Q: What does PBE give for the (001) surface of PdBiSb (space group P-1) (12.6 Å film)?
A: The surface formation energy is 0.32 J/m2.

Q: What does PET-OMat-S (machine-learned potential) give for a (1 1 0)-oriented surface of calcium magnesium germanide (CaMgGe) (space group #216) (9.6 Å film)?
A: The surface formation energy is 0.66 J/m2.

Task: estimate the r2SCAN result for a (1 1 0)-oriented surface of hafnium zirconium nitride (HfZr₂N₃) (space group #139) (6.9 Å film) (remark: doubtful: it includes the strain energy of another functional's geometry).
Answer: surface formation energy 1.61 J/m2

Q: What does LDA give for a (0 0 1)-oriented surface of ruthenium cobalt silicide (RuCoSi₂) (space group #4) (13.7 Å film) (remark: doubtful: it includes the strain energy of another functional's geometry)?
A: The surface formation energy is 2.35 J/m2.

Task: estimate the LDA result for a (0 0 1)-oriented surface of CdBiS₂Cl (space group #62) (6.3 Å film).
Answer: surface formation energy 0.62 J/m2

Q: What does r²SCAN+D3(BJ) give for the (010) surface of InSb (space group Pmmn) (15.2 Å film) (remark: doubtful: it includes the strain energy of another functional's geometry)?
A: The surface formation energy is 0.52 J/m2.

Q: What does PBEsol give for the (110) surface of rock-salt TiN (space group Fm-3m) (7.5 Å film) (remark: doubtful: it includes the strain energy of another functional's geometry)?
A: The surface formation energy is 3.01 J/m2.

Task: estimate the PBEsol result for the (100) surface of PtNiGeSi (space group Pmn21) (3.6 Å film).
Answer: surface formation energy 1.40 J/m2